KTaO3/La0.5Y0.5Al0.25Sc0.75O3 on KTaO3(001); a dielectric-dependent hybrid+SOC (remark: this method failed a lab check: barrier for electrons); E_c(second layer) - E_c(first layer): 2.66 eV
interface of germanium with Al0.25Ga0.75As, coherently strained to (110)-oriented GaAs; HSE06+SOC (remark: this method failed a lab check: barrier for electrons); E_c(second layer) - E_c(first layer): 0.176 eV